First-principles data

crystal; symmetry; system; method; remark; result
tetragonal Be2ZnHgS4; P-42m, no. 111; under biaxial strain of +1% in the (001) plane; N12-SX; without LO-TO splitting; top optical phonon 548 cm-1
trigonal In2NAs; P3m1, no. 156; under biaxial strain of -1.5% in the (10-10) plane; DFT-PBEsol; -; volume 21 Å³/atom
monoclinic BeCdSe2; Cm, no. 8; P = 1 GPa; DFT (r2SCAN); -; "lattice constant a 12.99 Å; lattice constant b 3.890 Å; lattice constant c 7.031 Å; density 5.280 g/cm³; mean distance to the nearest neighbour 2.331 Å"
hexagonal WRuSi2; P-6m2, no. 187; -; hybrid DFT (HSE06); -; theoretical band gap 0.0 eV